Crystal	Case	Theory	Remark	Result
a shorted capacitor of wurtzite Al0.67Sc0.33N (0001) between Ti-ended TiN(111) electrodes	8 cation planes thick, ordered alloy with zigzag chains of the rarer cation, rock-salt TiN strained to fit the film, abrupt single-domain model, with W in place of the metal of the electrode's first plane at its top interface, polarized away from the top interface	r²SCAN+rVV10	not checked against measurements; the electrode is strained by up to 5.6%; an electrode reconstructed	P⊥ (E = 0, mid-film structure, vs. layered hexagonal) 112.1 μC cm⁻²; mid-film electric displacement 114.9 μC cm⁻²; out-of-plane strain at the film center relative to bulk with the same in-plane lattice parameters 0.8 %
short-circuited ZrN(111)/Zn0.67Mg0.33O(0001)/ZrN(111) capacitor with a wurtzite film and Zr-terminated electrodes	t = 8 cation layers, cation-ordered alloy (minority species in zigzag chains), ZrN (B1) strained to lattice-match the film, monodomain state	r²SCAN+rVV10	not checked against measurements; an interface reacted; carriers spilled into the film in r2SCAN+rVV10, so barriers and fields reflect a pinned band edge, not the interface	P⊥ (E = 0, mid-film structure, vs. layered hexagonal) 79.8 μC cm⁻²; mid-film electric displacement 78.1 μC cm⁻²